Computed values

an α-In2Se3-type monolayer of In2SSe2 (Se-In-S-In-Se from the bottom), uniform polarization reversal at fixed lattice, starting with the fourfold metal below and sixfold above, s is the path length over all atoms by r2SCAN+rVV10 (remark: not checked against measurements) => ΔE(s = 2.19 Å) 55.7 meV per 5-atom cell, ΔE(s = 2.45 Å) 57.1 meV per 5-atom cell